Simulation summary

According to LAK on r2SCAN geometries, an In atom (neighbours O at 2.05, 2.06, 2.11, 2.18 and 2.49 Å; nearest metal Ga at 3.01 Å; 4.38 Å from the defect) at an O vacancy (charge +1; the missing O was bonded to 2 In and 1 Ga; nearest metals In at 2.0 Å, In at 2.2 Å, Ga at 2.8 Å, Zn at 3.8 Å and Zn at 4.0 Å) in a-InGaZnO4 (low density, 5.53 g/cc) (remark: a learned potential made the glass; this form is never the stable one in HSE06) has a local s spin magnetization inside the PAW sphere of 0.003 electrons, a np↑ − np↓ within the atomic PAW sphere of -0.001 electrons and a d-orbital spin population in the atom's PAW sphere of 0.001 electrons.
At the DFT (r2SCAN) level, O-deficient site (V_O) with 2 H added, close to the a-Al2O3/a-InGa3Zn2O8 interface (d_int = 1.1 Å (in a-InGa3Zn2O8, from interface #1)) (remark: one site in one model; one charge is only metastable; the glass itself may hold the carrier; includes a wider rearrangement of the stack; the same calculation in HSE06 missed its lab check) shows a defect level (+2/0) above EV of a-InGa3Zn2O8 of 2.57 eV.